DFT results

| formula | space group | system | theory | volume [Å³/atom] |
|---|---|---|---|---|
| Sc₂Ni₂Ge₃ | Cmcm | -1.5% (001) biaxial strain | PBEsol | 15.1 |